Calculated properties

We ran r2SCAN+rVV10 on SiH2I2 on Si(100)-(2×1) with each dimer atom capped by a single F (coverage 0.85 per nm², intact) (remark: at best metastable, as a reacted form is lower in r2SCAN+rVV10) and found that its d_min(Si_ads···F_surf), nonbonded is 3.01 Å, its largest change in I-Si bond length on adsorption is 0.026 Å and its largest change in Si-H bond length on adsorption is 0.003 Å.